{"compound": "1T-TiSe2", "space_group": "P-3m1", "method": "optB88-vdW", "remark": "the same as without the splitting, since it is a metal in optB88-vdW", "maximum Gamma-point phonon wavenumber with the LO-TO correction [cm^-1]": 286}